Calculated properties

| Formula | Symmetry | System | Theory | Calculated electronic band gap [eV] | lab value |
|---|---|---|---|---|---|
| ordered Ag2ZnSn0.5Si0.5O4 | No. 1 | (100) biaxial strain, ε = -0.8% | AM05 | 0.18 | - |
| Cd3MgS3Te | Amm2 | - | PBEsol | 0.00 | - |
| copper zinc germanium sulfide | No. 111 | cell parameters taken from Cu2ZnSnS4 | PBEsol | 0.00 | unstrained Cu2ZnGeS4 (wurtz-stannite, Pmn21): band gap 2.25 eV (direct) |
| Bi3S3Sb | No. 11 | (100) biaxial strain, ε = -2% | HSE06 | 0.90 | - |
| Cd2Al2Se3Te2 | P-3m1 | -1.5% biaxial strain in the (0001) plane | HSE06+D3 | 1.73 | - |
| C4H20Cl6Ir2O6 | No. 2 | 4 GPa | LDA | 1.92 | - |
| CaCl6NaSb | No. 149 | - | DD-RSH-CAM | 5.35 | - |
| Na3CrO8 | I-42m | - | HSE06 | 3.74 | - |